According to r²SCAN+D3(BJ), AsCd₂Cl (space group P3m1) (under 1.5 GPa) has a volume of 27.3 Å³/atom.

At the MACE-MPA-0 (machine-learned potential) level, C₂TaZr (space group P4/mmm) shows a volume of 12.1 Å³/atom.

According to PET-MAD-S 1.6 (machine-learned potential), Ba₂HfO₄ (space group I4/mmm) has a volume of 16.7 Å³/atom.

According to MACE-MPA-0 (machine-learned potential), Ti3Nb2C2N3 (space group Imm2) (-0.75% biaxial strain in the (001) plane) has a volume of 10.2 Å³/atom.

At the SevenNet-l3i5 (machine-learned potential) level, TiW₅ (space group Cmmm) shows a volume of 16.1 Å³/atom.

At the PBE+D3(BJ) level, Nb₂SSe₇W₂ (space group P3m1) shows a volume of 20.1 Å³/atom.

According to GGA-PBEsol, CGe₂Te₆ (space group C222) has a volume of 38.2 Å³/atom.

According to PBE+D3, In4As3P (space group P-43m) has a volume of 28.4 Å³/atom.

At the PBE+D3(BJ) level, Ga₂SeTe (space group P3m1) (under 4 GPa) shows a volume of 24.6 Å³/atom.

At the SevenNet-0 (machine-learned potential) level, CCrNW (space group I4̄m2) (under 2 GPa) shows a volume of 9.8 Å³/atom.

At the GGA-PBEsol level, CsLiCu2Cl6 (space group I-4m2) (at 1.5 GPa) shows a volume of 21.4 Å³/atom.

According to GGA-PBEsol, TaSbO5 (space group Pm) (-4.5% biaxial strain in the (001) plane) has a volume of 12.6 Å³/atom.